Compound; Space group; Functional; Remark; Mixing energy relative to Ba₃PbO₅ and Sr₃PbO₅ in the P4̄3m structure [meV atom⁻¹]
BaSr₂PbO₅; P4̄2m; WC; doubtful: it includes the strain energy of another functional's geometry; 4.329